Computed values

According to LAK on r²SCAN geometries, an O atom (bonded to 3 In and 1 Ga; 3.01 Å from the defect) at an O vacancy holding one H (charge +1; as H on metal; the missing O was bonded to 4 In; nearest metals In at 2.2 Å, In at 2.3 Å, In at 2.5 Å, In at 2.5 Å and Ga at 3.5 Å) in InGaZnO4 in a low-density amorphous state at 5.53 g/cm³ (remark: such values missed their lab check; a learned potential made the glass) has a quadrupole coupling C_Q of ¹⁷O of -2.54 MHz. At the binary-encounter-Bethe (BEB) theory on Hartree-Fock orbitals with an ωB97M-V threshold level, gaseous CH3CHF (name: 1-fluoroethyl radical) shows a peak total electron-impact ionization cross section of 5.90 Å².